With transition-state theory on optB88-vdW//r2SCAN+rVV10, we obtain for the reaction [C4H9S]* + ZrCp(NMe2)3 → NMe2* + [C4H9S]Zr(C5H5)(NMe2)2 (ZrCp(NMe2)3 = (cyclopentadienyl)tris(dimethylamido)zirconium) at a full inhibitor layer of butanethiol (bound by BuSH + OH* → C4H9S* + H2O; 3.3 per nm²) on a-HfO2 (6.7 OH/nm²) (1.19 nm² supercell, gas pressure 10 Pa) (remark: not checked against measurements; from a constrained structure, not a true saddle; one patch of a glass that a learned potential made; with estimated vibrations) an Arrhenius activation energy E_a with the adsorbed state as initial state, T = 250 °C of 1.37 eV, a log10 k_fwd (k_fwd in s⁻¹, adsorbed reactant) at 250 °C of -3.5, a log10 of the rate constant of the reverse reaction in s⁻¹ at 250 °C of 3.4 and a log10 of the reaction probability per impingement at T = 250 °C of -13.0.
With transition-state theory on r2SCAN+rVV10, we obtain for the reaction SiH3(NSi2H6) → SiH2(NSi2H6)* + H* at a full inhibitor layer of aniline (bound by aniline → C6H6N* + ½ H2; 5.4 per nm²), less one molecule per cell, on clean copper (111) surface (1.48 nm² supercell, gas pressure 10 Pa) (remark: not checked against measurements; an unconfirmed saddle; the top may be a constrained point on the way into the layer; with estimated vibrations) an Arrhenius activation energy E_a with the adsorbed state as initial state, T = 250 °C of 0.10 eV, a log10(A / s⁻¹) for the reaction from the adsorbed state at 250 °C of 10.0, a log10 k_fwd (k_fwd in s⁻¹, adsorbed reactant) at 250 °C of 9.0, a log10 of the rate constant of the reverse reaction in s⁻¹ at 250 °C of 9.0 and a log10 of the reaction probability per impingement at T = 250 °C of -5.0.
Calculations on the reaction OMe* + MoOCl4 → MoOCl4(OMe)* (bound by one of its O in the place of that OMe) on α-cristobalite SiO2(101) surface with 4.9 OCH3 groups per nm² (1.63 nm² supercell, gas pressure 10 Pa) with transition-state theory on HSE06-D3(BJ)//r2SCAN+rVV10 (remark: r2SCAN+rVV10 missed its lab check on sticking probabilities; an unconfirmed saddle; with estimated vibrations) yield an Arrhenius activation energy E_a with the adsorbed state as initial state, T = 250 °C of 1.38 eV, a log10 k_fwd (k_fwd in s⁻¹, adsorbed reactant) at 250 °C of -1.5, a log10 of the rate constant of the reverse reaction in s⁻¹ at 250 °C of 2.4 and a log10 of the one-way (forward) rate per site in s⁻¹ at 250 °C, with no reverse reaction of -8.5.
With transition-state theory on rev-vdW-DF2//r2SCAN+rVV10, we obtain for the reaction Hf(OtBu)4 → C16H35HfO4* + H* (by C-H scission; Hf(OtBu)4 = tetrakis(tert-butoxo)hafnium) at a full inhibitor layer of butanethiol (bound by BuSH → C4H9S* + ½ H2; 6.1 per nm²), less one molecule per cell, on clean tungsten (110) surface (1.48 nm² supercell, gas pressure 10 Pa) (remark: not checked against measurements; the reference layer relaxed to a lower form; with estimated vibrations) an Arrhenius activation energy E_a with the adsorbed state as initial state, T = 250 °C of 2.91 eV, a log10 k_fwd (k_fwd in s⁻¹, adsorbed reactant) at 250 °C of -18.3, a log10 of the rate constant of the reverse reaction in s⁻¹ at 250 °C of 7.2 and a log10 of the reaction probability per impingement at T = 250 °C of -31.9.
With transition-state theory on optB88-vdW//r2SCAN+rVV10, we obtain for the reaction O-H* + MoF6 → O-MoF5* + HF on Si0.5Ge0.5(100) with OH on each dimer's Si and H on its Ge, on alternate sides of the row (1.22 nm² supercell, gas pressure 10 Pa) (remark: r2SCAN+rVV10 missed its lab check on sticking probabilities; an electron probably moves on adsorption; one random arrangement of the alloy) an Arrhenius activation energy E_a with the adsorbed state as initial state, T = 250 °C of 0.53 eV and a log10 k_fwd (k_fwd in s⁻¹, adsorbed reactant) at 250 °C of 5.9.
With transition-state theory on r2SCAN+rVV10, we obtain for the reaction Ru(tmm)(CO)3 → Ru(tmm)(CO)2* + CO* (Ru(tmm)(CO)3 = tricarbonyl(trimethylenemethane)ruthenium) at a full inhibitor layer of isopropanol (bound by iPrOH → C3H7O* + ½ H2; 5.0 per nm²) on bare (100) face of TiN (1.78 nm² supercell, gas pressure 10 Pa) (remark: not checked against measurements; with estimated vibrations) an Arrhenius activation energy E_a with the adsorbed state as initial state, T = 250 °C of 2.30 eV, a log10(A / s⁻¹) for the reaction from the adsorbed state at 250 °C of 11.3, a log10 k_fwd (k_fwd in s⁻¹, adsorbed reactant) at 250 °C of -10.9, a log10 of the rate constant of the reverse reaction in s⁻¹ at 250 °C of -0.5 and a log10 of the one-way (forward) rate per site in s⁻¹ at 250 °C, with no reverse reaction of -20.9.
Calculations on the reaction Ru(dmpd)* + H2 → RuH(dmpd)* + H* (with that H on an atom that held the fragment) on hydroxylated monoclinic ZrO2(-111), with 4.5 bridging OH per nm², carrying the product of O-H* + Ru(dmpd)2 → O-Ru(dmpd)* + Hdmpd (1.33 nm² supercell, gas pressure 10 Pa) with transition-state theory on HSE06-D3(BJ)//r2SCAN+rVV10 (remark: not checked against measurements; includes a rearrangement of the surface; the precursor's own reaction is doubtful) yield an Arrhenius activation energy E_a with the adsorbed state as initial state, T = 250 °C of 0.86 eV, a log10 k_fwd (k_fwd in s⁻¹, adsorbed reactant) at 250 °C of 5.5 and a log10 of the one-way (forward) rate per site in s⁻¹ at 250 °C, with no reverse reaction of -1.0.
With transition-state theory on rev-vdW-DF2//r2SCAN+rVV10, we obtain for the reaction [C4H9O3P]H* + HfCl4 → [C4H9O3P]HfCl3* + HCl at a full inhibitor layer of butylphosphonic acid (bound by BuPO3H2 → PC4H10O3* + ½ H2; 5.2 per nm²), less one molecule per cell, on bare cubic TaN(100), distorted (1.54 nm² cell, gas at 10 Pa) (remark: not checked against measurements; from a constrained structure, not a true saddle; its electronic state is in doubt; the ideal slab's distortion is peculiar to this cell; the reference layer relaxed to a lower form; with estimated vibrations) an Arrhenius activation energy E_a with the adsorbed state as initial state, T = 250 °C of 2.06 eV, a log10 k_fwd (k_fwd in s⁻¹, adsorbed reactant) at 250 °C of -8.3 and a log10 of the reaction probability per impingement at T = 250 °C of -21.2.
With transition-state theory on ωB97M-V//r2SCAN+rVV10, we obtain for the reaction O-H* + MoO2Cl2 → O-MoO2Cl* + HCl at a full inhibitor layer of trimethoxy(phenyl)silane (bound by SiPh(OMe)3 + H* → SiC8H11O2* + CH4O; 1.8 per nm²) on a-Al2O3 (7.2 OH/nm²) (1.11 nm² supercell, gas pressure 10 Pa) (remark: not checked against measurements; one patch of a glass that a learned potential made; the slab has a lower form; with estimated vibrations) an Arrhenius activation energy E_a with the adsorbed state as initial state, T = 400 °C of 0.77 eV, a log10 k_fwd (k_fwd in s⁻¹, adsorbed reactant) at 400 °C of 7.4, a log10 of the rate constant of the reverse reaction in s⁻¹ at 400 °C of 12.1 and a log10 of the reaction probability per impingement at T = 400 °C of -4.8.
Calculations on the reaction AlEt3 → AlEt2* + Et* (AlEt3 = triethylaluminium) at a full inhibitor layer of butanethiol (bound by BuSH → C4H9S* + ½ H2; 5.7 per nm²), less one molecule per cell, on clean ruthenium (0001) surface (1.57 nm² supercell, gas pressure 10 Pa) with transition-state theory on rev-vdW-DF2//r2SCAN+rVV10 (remark: not checked against measurements; from a constrained structure, not a true saddle; the top may be a constrained point on the way into the layer; with estimated vibrations) yield an Arrhenius activation energy E_a with the adsorbed state as initial state, T = 250 °C of 0.74 eV, a log10 k_fwd (k_fwd in s⁻¹, adsorbed reactant) at 250 °C of 4.0, a log10 of the rate constant of the reverse reaction in s⁻¹ at 250 °C of 6.1 and a log10 of the one-way (forward) rate per site in s⁻¹ at 250 °C, with no reverse reaction of -6.0.
Calculations on the reaction MoOF3* + H2 → MoHOF2* + HF on Cu2O(100) with 5.6 bridging OH/nm² standing in for copper's native oxide, carrying the product of the reaction O-H* + MoOF4 → O-MoOF3* + HF (1.43 nm² supercell, gas pressure 10 Pa) with transition-state theory on optB88-vdW//r2SCAN+rVV10 (remark: not checked against measurements; the precursor's own reaction is doubtful) yield an Arrhenius activation energy E_a with the adsorbed state as initial state, T = 250 °C of 1.12 eV, a log10 k_fwd (k_fwd in s⁻¹, adsorbed reactant) at 250 °C of -0.7, a log10 of the rate constant of the reverse reaction in s⁻¹ at 250 °C of 11.6, an E_a,des of the gaseous product at 250 °C (Arrhenius) of 0.43 eV, a common logarithm of k_des in s⁻¹ for the volatile product at 250 °C of 11.1 and a log10 of the reaction probability per impingement at T = 250 °C of -13.9.
With transition-state theory on optB88-vdW//r2SCAN+rVV10, we obtain for the reaction C4H12NSi* + H2 → C4H13NSi + H* at a full inhibitor layer of bis(dimethylamino)dimethylsilane (bound by SiMe2(NMe2)2 + H* → SiC4H12N* + C2H7N; 2.0 per nm²) on a-MoO3 surface (4.1 OH nm⁻²) representing the native oxide of molybdenum (1.46 nm² supercell, gas pressure 10 Pa) (remark: r2SCAN+rVV10 missed its lab check on layers' densities and losses; from a constrained structure, not a true saddle; one patch of a glass that a learned potential made; with estimated vibrations) an Arrhenius activation energy E_a with the adsorbed state as initial state, T = 250 °C of 1.83 eV, a log10 k_fwd (k_fwd in s⁻¹, adsorbed reactant) at 250 °C of -5.5 and a log10 of the reaction probability per impingement at T = 250 °C of -17.8.
Calculations on the reaction [C9H21NO3Si]H* + Hf(NMe2)4 → [C9H21NO3Si]Hf(NMe2)3* + HNMe2 (Hf(NMe2)4 = tetrakis(dimethylamido)hafnium) at a full inhibitor layer of (3-aminopropyl)triethoxysilane (bound by APTES → SiC9H22NO3* + H*; 1.7 per nm²) on amorphous Si3N4 with 4.3 NH2 and 4.3 NH per nm² (1.16 nm² cell, gas at 10 Pa) with transition-state theory on r2SCAN+rVV10 (remark: not checked against measurements; an unconfirmed saddle; its edge-sharing tetrahedra may be unusually reactive; one patch of a glass that a learned potential made; the reference layer relaxed to a lower form; the slab has a lower form; with estimated vibrations) yield an Arrhenius activation energy E_a with the adsorbed state as initial state, T = 250 °C of 0.72 eV, a log10(A / s⁻¹) for the reaction from the adsorbed state at 250 °C of 13.1, a log10 k_fwd (k_fwd in s⁻¹, adsorbed reactant) at 250 °C of 6.1, a log10 of the rate constant of the reverse reaction in s⁻¹ at 250 °C of 8.9 and a log10 of the reaction probability per impingement at T = 250 °C of -10.0.
Calculations on the reaction Mo(CO)6 → Mo(CO)5* + CO on hydroxylated wurtzite ZnO(0001), with 5.6 bridging OH per nm² (1.08 nm² cell, gas at 10 Pa) with transition-state theory on r2SCAN+rVV10 (remark: this method missed its lab check on sticking probabilities; the polar slab has an unscreened field) yield an Arrhenius activation energy E_a with the adsorbed state as initial state, T = 250 °C of 0.90 eV, a log10(A / s⁻¹) for the reaction from the adsorbed state at 250 °C of 13.1, a log10 k_fwd (k_fwd in s⁻¹, adsorbed reactant) at 250 °C of 4.4, a log10 of the rate constant of the reverse reaction in s⁻¹ at 250 °C of 4.4 and a log10 of the reaction probability per impingement at T = 250 °C of -7.9.
Calculations on the reaction Mo(NMe2)3* + H2 → MoH(NMe2)2* + HNMe2 on wurtzite CoO(0001) with 5.7 bridging OH per nm² (a model of cobalt's native oxide), carrying the product of O-H* + Mo(NMe2)4 → O-Mo(NMe2)3* + HNMe2 (1.40 nm² supercell, gas pressure 10 Pa) with transition-state theory on r2SCAN+rVV10 (remark: not checked against measurements; a higher saddle may lie on the way; the precursor's own reaction is doubtful; the reference surface relaxed to a lower form) yield an Arrhenius activation energy E_a with the adsorbed state as initial state, T = 250 °C of 0.70 eV, a log10(A / s⁻¹) for the reaction from the adsorbed state at 250 °C of 11.2, a log10 k_fwd (k_fwd in s⁻¹, adsorbed reactant) at 250 °C of 4.5 and a log10 of the reaction probability per impingement at T = 250 °C of -8.7.
Calculations on the reaction [C4H9S]* + Si(NCO)4 → NCO* + [C4H9S]Si(NCO)3 at a full inhibitor layer of butanethiol (bound by BuSH → C4H9S* + ½ H2; 5.9 per nm²) on clean molybdenum (110) surface (1.54 nm² supercell, gas pressure 10 Pa) with transition-state theory on optB88-vdW//r2SCAN+rVV10 (remark: not checked against measurements; from a constrained structure, not a true saddle; its electronic state is in doubt; the top may be a constrained point on the way into the layer; with estimated vibrations) yield an Arrhenius activation energy E_a with the adsorbed state as initial state, T = 250 °C of 2.58 eV and a log10 k_fwd (k_fwd in s⁻¹, adsorbed reactant) at 250 °C of -17.3.